r²SCAN+rVV10 run on tetragonal cesium monoantimonide (CsSb) (I4/mmm, No. 139) finished: field gradient Vzz at Sb = -43.85 10²¹ V/m², asymmetry η of the gradient at Sb = 0.35, frequency of ¹²¹Sb's highest NQR line = 168.77 MHz
r2SCAN run on monoclinic H1 Sb1 Sr1 (P21/m, No. 11), element: Sb finished: field gradient Vzz at Sb = -45.72 10²¹ V/m², asymmetry η of the gradient at Sb = 0.13, quadrupole coupling of ¹²¹Sb = 600.3 MHz, frequency of ¹²¹Sb's highest NQR line = 179.4 MHz